Calculated properties

formula, case, theory, remark, E(separated products) − E(separated reactants) [eV]
two-Si-backed N dangling-bond trap near Si3N4 on polar-face GaN, "3.3 Å into the amorphous Si3N4 from interface 2, the N face, (000-1), of GaN against Si3N4, total charge 0, reaction: N• + H2 → N-H + H", RPBE, one path at one site in one model; not checked against measurements, 0.62
Si•(Si₂O) dangling bond near the SiO2/Si0.75Ge0.25(001) interface with the Si0.75Ge0.25 held to the Si in-plane lattice, "0.7 Å into the Si0.75Ge0.25 from interface 2, total charge 0, reaction: Si• + HF → Si-F + H", LC-ωPBE, one path at one site in one model; not checked against measurements, 0.18